Task: estimate the r2SCAN+rVV10 result for TiScRbO4 (space group R-3, rhombohedral).
Answer: net magnetic moment μ 0.00 μ_B/atom

Task: estimate the PBE result for CePt (space group Cmcm).
Answer: maximum atomic magnetic moment μ_max 0.51 μ_B, saturation magnetization 0.14 T, absolute spin polarisation at the Fermi level 58 % and energy change from FM to the most stable non-FM ordering 3 meV per magnetic atom